Simulation summary

* Li<sub>2</sub>CuSn<sub>2</sub> (space group I4<sub>1</sub>/amd, no. 141): r²SCAN calculated band gap 0.0 eV